DFT results

Within PBEsol, Ge3Si3N8 (C2) is found to have a mean electron effective mass of 0.37 m_e.